Computed values

[rSCAN] LiIn in Pm-3m: theoretical band gap = 0.00 eV
[HSE06@PBE] trigonal ordered Na0.75Li0.25S in P-3m1, #164, (0001) biaxial strain, ε = -1.2%: theoretical band gap = 2.32 eV
[HSE06@PBE] AlB7N8 in Cm, at 4 GPa: theoretical band gap = 3.32 eV
[PBE] spinel Rh2MgO4, uniaxial [001] strain of -3%, laterally clamped: theoretical band gap = 1.09 eV